| Crystal | Functional | Result |
|---|---|---|
| monolayer hafnium nitride bromide stacked on monolayer tin monosulfide | r2SCAN+rVV10 with HSE06 band edges | CBM of HfNBr relative to SnS -1.108 eV |
| monolayer tin diselenide stacked on monolayer hafnium trisulfide | r2SCAN+rVV10 with HSE06 band edges | CBM of SnSe2 relative to HfS3 -0.379 eV |
| PtTeSe on MoSSe | r2SCAN+rVV10 with HSE06 band edges | CBM of PtTeSe relative to MoSSe -0.804 eV |
| monolayer SiH stacked on monolayer molybdenum disulfide | r2SCAN+rVV10 with HSE06 band edges | CBM of SiH relative to MoS2 1.536 eV |
| monolayer tungsten sulfoselenide stacked on monolayer ZrSeS | r2SCAN+rVV10 with HSE06 band edges | CBM of WSeS relative to ZrSeS 0.856 eV |
| monolayer Mo0.25W0.75Se2 stacked on monolayer zirconium diselenide | r2SCAN+rVV10 with HSE06 band edges | CBM of Mo0.25W0.75Se2 relative to ZrSe2 1.261 eV |
| Mo0.75W0.25S2 on MoTe2 | r2SCAN+rVV10 with HSE06 band edges | CBM of Mo0.75W0.25S2 relative to MoTe2 -0.311 eV |
| GaTe on HfNCl | r2SCAN+rVV10 with HSE06 band edges | CBM of GaTe relative to HfNCl 0.621 eV |